Calculated properties

| crystal | symmetry | system | functional | remark | relaxation volume (charge 0) [Å³] | slope of the formation energy with tensile biaxial strain in the (001) plane (charge 0) [meV/%] | slope of the formation energy with tensile strain under uniaxial stress along [100] (charge 0) [meV/%] |
|---|---|---|---|---|---|---|---|
| monoclinic HfO₂ | P2₁/c, no. 14 | complex formed by an interstitial Cu atom and La substituting for Hf, minimum-energy configuration at every charge state | HSE06 hybrid DFT | not checked against measurements | 18.0 | -378 | -117 |